Computed values

According to PBEsol, Ti_{Mo} (site 2 of 2) in orthorhombic Mo2Ir5Pt (Amm2) (substituted fraction x = 1/8) has a density of states within about 0.4 eV of the Fermi level of 0.671 states/eV per atom.

According to r²SCAN, neutral V_{In} in rhombohedral Sc3Pt4In (R-3m) (32 atoms per supercell) has a density of states within about 0.4 eV of the Fermi level of 0.492 states/eV per atom.

According to HSE06, a neutral In-on-Ti antisite in Ti6PtIn (Pm-3) (32-atom cell) has a density of states within about 0.4 eV of the Fermi level of 0.645 states/eV per atom.

At the SCAN+rVV10 level, Zn_{Li} in cubic Li3LaNb4O12 (Im-3) (substituted fraction x = 1/6) shows a density of states within about 0.4 eV of the Fermi level of 0.238 states/eV per atom.

According to LDA, Zn_{Au} (next to 10 Mg) in tetragonal Mg5Au3 (I4/mcm) (16.7% Zn doping) (remark: doubtful) has a density of states within about 0.4 eV of the Fermi level of 0.240 states/eV per atom.

At the r²SCAN level, Na_{Zr} in tetragonal Zr2Cu2GeSiP2 (P-4m2) (substituted fraction x = 1/8) shows a density of states within about 0.4 eV of the Fermi level of 0.224 states/eV per atom.

According to PBEsol, tetragonal Sr2Cu4SnGe3 (P-4m2) has a density of states within about 0.4 eV of the Fermi level of 0.400 states/eV per atom.

At the r2SCAN+SOC level, Sc_{Y} in orthorhombic YIrGa (Pnma) (substituted fraction x = 1/8) shows a density of states within about 0.4 eV of the Fermi level of 0.545 states/eV per atom.

According to r²SCAN, Ce substituting for Ti in L12 TiPt3 (Pm-3m) (1 in 8) has a density of states within about 0.4 eV of the Fermi level of 0.954 states/eV per atom.

According to r2SCAN+rVV10, Cu2SbTe3 (Cc) has a density of states within about 0.4 eV of the Fermi level of 0.476 states/eV per atom.

According to HSE06, Hf5TiZr2O2 (I4/mmm) has a density of states within about 0.4 eV of the Fermi level of 0.534 states/eV per atom.

According to PBEsol, neutral Al_{Sc} (next to 1 Ag, 3 Al and 4 Ga) in rhombohedral Sc4AgGa2Al (R-3m) (32 atoms per supercell) has a density of states within about 0.4 eV of the Fermi level of 0.703 states/eV per atom.

At the r2SCAN+D3(BJ) level, neutral v_{N} in rhombohedral V2ZnN (R-3m) (28 atoms per supercell) shows a density of states within about 0.4 eV of the Fermi level of 0.613 states/eV per atom.

At the PBEsol level, Pt substituting for Co in L12 TiCo3 (Pm-3m) (1 in 24) shows a density of states within about 0.4 eV of the Fermi level of 1.325 states/eV per atom, a spin polarisation near the Fermi level of -11.64 %, a net spin moment of the cell of 4.534 μB and a largest spin moment on one atom of 0.352 μB.

According to PBEsol, neutral V_{Ti} in tetragonal Ti2TaGe2 (P4/mbm) (30 atoms per supercell) has a density of states within about 0.4 eV of the Fermi level of 0.568 states/eV per atom.

According to r²SCAN, cubic Ru4Cu3O12 (Im-3) has a density of states within about 0.4 eV of the Fermi level of 0.663 states/eV per atom.